Calculated properties

GGA-PBEsol predicts that LaCoGa6 (#123) has a density of electronic states g(E) within roughly 0.4 eV on either side of the Fermi level of 0.410 states/eV per atom.

GGA-PBEsol gives Pd13Tl9 (#164) a density of electronic states g(E) within roughly 0.4 eV on either side of the Fermi level of 0.365 states/eV per atom.

r²SCAN predicts that Mn5FeCo6 (#65) has a density of electronic states g(E) within roughly 0.4 eV on either side of the Fermi level of 0.733 states/eV per atom, a DOS spin polarization near E_F of 60.09 % and a largest on-site spin moment of 3.125 Bohr magnetons.

AM05 gives neutral H_i in Pb2AsI (#160) (cell size N_atoms = 28) a density of electronic states g(E) within roughly 0.4 eV on either side of the Fermi level of 0.173 states/eV per atom.

vdW-DF2 gives Pb4ZnSnHg2Te8 (#12) a density of electronic states g(E) within roughly 0.4 eV on either side of the Fermi level of 0.273 states/eV per atom.

r2SCAN+SOC predicts that ScOsGe (#189) has a density of electronic states g(E) within roughly 0.4 eV on either side of the Fermi level of 0.255 states/eV per atom.

mBEEF predicts that Hf_Zr in Zr2WGe2 (#127) (1 in every 12 substituted) has a density of electronic states g(E) within roughly 0.4 eV on either side of the Fermi level of 0.347 states/eV per atom.

WC gives Mg2Ni3Si (R-3m) a density of electronic states g(E) within roughly 0.4 eV on either side of the Fermi level of 0.444 states/eV per atom.